{"compound": "GaAl5", "space_group": "P-6m2", "system": "Sn substituting for Ga, 1 in 4", "method": "DFT (LDA)", "average DOS within approximately ±0.4 eV of the Fermi level [states/eV per atom]": 0.405}
{"compound": "rhombohedral CdHg₃Se₂Te₂", "space_group": "R3m", "method": "DFT-r2SCAN", "formation energy from the elements [eV per atom]": -0.32}
{"compound": "orthorhombic Ag₂SnSTe₂(100) slab", "space_group": "Cmc2₁", "system": "d_slab = 19.9 Å", "method": "rev-vdW-DF2", "EA [eV]": 4.73}
{"compound": "rhombohedral Sc₂Ru₃Ni", "space_group": "R3̄m", "system": "Zr substitutional on Sc, substituted fraction x = 1/8", "method": "DFT-r2SCAN", "lattice parameter a [Å]": 5.093, "unit cell dimension c [Å]": 12.42, "average distance from the dopant site to its 16 nearest neighbors [Å]": 3.019, "lattice volume change on a per-atom basis [%]": 0.195}
{"compound": "In4AlAs3Sb2", "space_group": "R3m", "system": "(11-20) surface, 4.4 Å film", "method": "optPBE-vdW", "remark": "doubtful: it includes the strain energy of another functional's geometry", "surface energy per unit area [J/m^2]": 0.41}
{"compound": "orthorhombic NbW₂Mo(010) slab", "space_group": "Immm", "system": "d_slab = 6.7 Å", "method": "DFT-HSE06", "remark": "doubtful: it includes the strain energy of another functional's geometry", "surface energy per unit area [J/m^2]": 3.53}
{"compound": "tetragonal TiAu₃Zn₂(110) slab", "space_group": "P4/mmm", "system": "d_slab = 8.6 Å", "method": "WC", "calculated band gap Eg [eV]": 0.00}
{"compound": "monoclinic ordered In₀.₃₇₅Al₀.₆₂₅N", "space_group": "Cm", "system": "neutral vacant N site (site 1 of 8), 48 atoms per supercell, pure elements as reference", "method": "r²SCAN+D3(BJ)", "formation enthalpy [eV]": 3.42}
{"compound": "tetragonal Ti₂VSi₂", "space_group": "P4/mbm", "system": "As substitutional on Si, substituted fraction x = 1/12", "method": "DFT (LDA)", "remark": "doubtful: it includes the strain energy of another functional's geometry", "substitution energy [eV]": -0.21}
{"compound": "cubic NiAlGe", "space_group": "F4̄3m", "system": "Zn substitutional on Ni, substituted fraction x = 1/8", "method": "MS-B86bl", "remark": "doubtful: it includes the strain energy of another functional's geometry", "substitution energy [eV]": 1.53}
{"compound": "HfIrCoIn", "space_group": "F-43m", "system": "(110) surface, 4.5 Å film", "method": "DFT-r2SCAN", "remark": "doubtful", "work function [eV]": 4.05}
{"compound": "Co3In2O8", "space_group": "C2/m", "system": "(110) surface, 14.8 Å film", "method": "DFT-r2SCAN", "work function [eV]": 5.39}
{"compound": "orthorhombic Sr₂Ag", "space_group": "Pnma", "method": "DFT-PBEsol", "bulk elastic modulus [GPa]": 21}
{"compound": "TiTa4NbGe3", "space_group": "R3", "method": "DFT-PBEsol", "remark": "doubtful: the cell is unstable against strain in DFT", "c11 [GPa]": 177.7, "c12 [GPa]": 144.2, "c13 [GPa]": 149.9, "c33 [GPa]": 243.0, "c44 [GPa]": 63.26}
{"compound": "tetragonal CdZn₄S₃Se₂(100) slab", "space_group": "I4̄m2", "system": "d_slab = 7.8 Å", "method": "DFT-PBEsol", "calculated smallest direct gap [eV]": 1.649}
{"compound": "hexagonal CuTiGe", "space_group": "P6₃mc", "method": "DFT (LDA)", "average DOS within approximately ±0.4 eV of the Fermi level [states/eV per atom]": 0.550}
{"compound": "tetragonal VRu₃Ge₂", "space_group": "P4/mmm", "method": "DFT-r2SCAN", "formation energy from the elements [eV per atom]": -0.28}
{"compound": "tetragonal LaMn₂Al₂C", "space_group": "P4/mmm", "system": "neutral vacant La site, supercell size: 24 atoms", "method": "DFT (LDA)", "average DOS within approximately ±0.4 eV of the Fermi level [states/eV per atom]": 0.674, "near-EF spin polarization [%]": -23.74, "largest local spin magnetic moment μ_spin [μ_B]": 1.185}
{"compound": "Ti6Ir7Al16", "space_group": "Fm-3m", "system": "neutral O interstitial, 29-atom cell", "method": "r²SCAN-L", "remark": "doubtful", "average DOS within approximately ±0.4 eV of the Fermi level [states/eV per atom]": 0.475}
{"compound": "monoclinic Nb₂WS₄Se₂", "space_group": "Cm", "system": "atomically thin sheet, 1-layer", "method": "rVV10", "formation energy from the elements [eV per atom]": -0.84}
{"compound": "tetragonal La₃Zn₂(101) slab", "space_group": "I4/mmm", "system": "d_slab = 11.0 Å", "method": "vdW-DF3-opt2", "average DOS within approximately ±0.2 eV of the Fermi level [states/eV per atom]": 1.213}
{"compound": "tetragonal Ag₂SbAlTe₄", "space_group": "I4̄", "method": "DFT-HSE06", "calculated maximum gap around the Fermi energy [eV]": 1.209, "calculated energy gap between occupied and unoccupied states [eV]": 1.209}
{"compound": "cubic PdAl₂", "space_group": "Fm3̄m", "system": "Pb substitutional on Al, substituted fraction x = 1/32", "method": "DFT-PBEsol", "remark": "doubtful", "average DOS within approximately ±0.4 eV of the Fermi level [states/eV per atom]": 0.332}
{"compound": "rhombohedral BeCd₃TeSe₃", "space_group": "R3m", "method": "DFT-PBEsol", "calculated band gap Eg [eV]": 0.96}